Calculated properties

## wurtzite ZnO in P63mc, Ni on Zn's site, charge +1, spin 3/2, about C3v symmetry, nucleus: Zn with 4 O at 1.95 to 2.03 Å, 3.25 Å from the atom with the most spin, mean of 6 alike
DFT-HSE06 results
remark: the isotropic part lacks core polarization
principal component of A(⁶⁷Zn) with the smallest absolute value: -0.41 MHz
⁶⁷Zn principal hyperfine coupling constant (intermediate in magnitude): -0.89 MHz
largest-magnitude principal value of the ⁶⁷Zn hyperfine tensor: -1.35 MHz